DFT results

* orthorhombic CdV3O7 [#62]: r²SCAN+U mean Bader effective charge Q_B of Cd 1.44 e, mean Bader effective charge Q_B of V 2.11 e, mean Bader effective charge Q_B of O -1.11 e
* tetragonal LaNiPdGe2 [#119]: r2SCAN La-site V_zz -1.01 ×10²¹ V/m², η of the EFG at La 0.00, La NQCC (absolute value) 5.04 MHz, max. NQR freq. (La) 1.08 MHz, Ni-site V_zz 0.51 ×10²¹ V/m², η of the EFG at Ni 0.00
* triclinic MnNbF6 [#2]: r²SCAN+U shear modulus G 15.5 GPa, E 33.1 GPa, Poisson's ratio σ 0.07, volumetric mass density 3.66 g/cm3, bulk modulus of elasticity 8.5 GPa, elastic anisotropy (universal index) 6.1
* hexagonal HoPdSn [#189]: r2SCAN NN Pd–Sn separation 2.77 angstrom, NN Ho–Pd separation 3.01 angstrom
* monoclinic KMg2MoF8 [#12]: r²SCAN+U average electron effective mass 0.59 m_e
* NbV2As3 [Pmc21]: r2SCAN As 4p electron count per atom (filled states) 3.7, arsenic 4p band centre (filled states only, Fermi level at zero) -3.70 eV
* rhombohedral Sr2NAt [#166]: r²SCAN+rVV10 shifted to the HSE06 gap static refractive index n(0) 2.33, electronic part of the relative permittivity (ε_el) 5.42, index of refraction n for 589 nm light 2.52, static electronic birefringence 0.055, birefringence at 589 nm 0.058, direct-transition absorption onset at α = 1 × 10⁴ cm⁻¹ 2.61 eV
* Bi4MgTe7 [P-3m1]: r²SCAN+rVV10 single-crystal elastic constant C11 70.7 GPa, single-crystal elastic constant C12 21.6 GPa, single-crystal elastic constant C13 19.1 GPa, single-crystal elastic constant C33 35.1 GPa, single-crystal elastic constant C44 19.1 GPa, single-crystal elastic constant C14 8.0 GPa